DD-PBE0 on HSE06 geometries predicts that the manganese-vacancy pair (Mn_Ga–v_N) in hexagonal GaN (charge 0, spin 5/2, about Cs symmetry, nucleus: Mn with 3 N at 2.06 Å, part of the defect and with the most spin) (remark: not checked against measurements) has a quadrupole coupling eQVzz/h of ⁵⁵Mn of 56.4 MHz.